DFT results

AlCdZr3 [#63] was studied in DFT (r2SCAN), where its ΔH_f equals 0.15 eV atom⁻¹.

ReNbSe4 [#51] was studied in optB86b-vdW, where its ΔH_f equals -0.68 eV atom⁻¹.

Within DFT (r2SCAN), Ca3NaSbO6 [#167] is found to have a ΔH_f of -2.61 eV atom⁻¹.

Within DFT (r2SCAN), La2PoO2 [#139] is found to have a ΔH_f of -3.22 eV atom⁻¹.

Within r²SCAN+rVV10, CaHTeI [#31] is found to have a ΔH_f of -1.07 eV atom⁻¹.

Li2BaGeO4 [P63cm] was studied in DFT (r2SCAN), where its ΔH_f equals -2.38 eV atom⁻¹.

KThPt2Sb2 [P-3m1] was studied in DFT (r2SCAN), where its ΔH_f equals -0.99 eV atom⁻¹.

Within DFT (r2SCAN), Nb2Ti [#12] is found to have a ΔH_f of 0.03 eV atom⁻¹.

Within DFT (r2SCAN), Zr5Na2Se8 [#12] is found to have a ΔH_f of -1.48 eV atom⁻¹.

Within r²SCAN+rVV10, ZnBa2Sb2 [#72] is found to have a ΔH_f of -1.07 eV atom⁻¹.

CuNiFeMn2 [#65] was studied in DFT (r2SCAN), where its ΔH_f equals 0.00 eV atom⁻¹.

LiBeSb [F-43m] was studied in DFT-PBEsol, where its ΔH_f equals -0.28 eV atom⁻¹.